crystal & space group & method & volume [Å³/atom] \\
\hline
TiWO$_{4}$ & I4$_{1}$md & r2SCAN & 10.9 \\